Calculated properties

Task: estimate the r2SCAN result for Co on the Sc site at the Σ3 (112)[1-10] symmetric tilt GB in L1_2 Al3Sc (0.61 solute atoms per nm²) (remark: not checked against measurements).
Answer: most-stable-site segregation energy, bulk Al3Sc same-site reference, negative when bound -1.28 eV